Q: What does dielectric-dependent range-separated hybrid r²SCAN give for iron atom replacing molybdenum in a free-standing 2H-MoSe2 monolayer (remark: a charge is only barely stable)?
A: The ground-state charge for electron chemical potential at midgap is 0.00 e, the highest accessible stable charge state q is 1 e and the minimum stable charge state is -2 e.

Task: estimate the dielectric-dependent range-separated hybrid r²SCAN result for free-standing ML GaTe containing one (CH)_Te center (remark: a charge is only barely stable).
Answer: ground-state charge for electron chemical potential at midgap -1 e, highest accessible stable charge state q 1 e and minimum stable charge state -1 e